WSe2, sheet, two layers, turned 180°, Se over a hollow by HSE06@PBE => E_vac − E_CBM 3.29 eV